Cd2Zn2SSe3 in P3m1 by DFT (LDA) => harmonic mean of the directional hole effective masses 0.250 m_0, G_Hill 21.73 GPa, isotropic Young's modulus in the Voigt–Reuss–Hill (VRH) scheme 58.70 GPa, elastic modulus C11 93.93 GPa, elastic modulus C12 51.43 GPa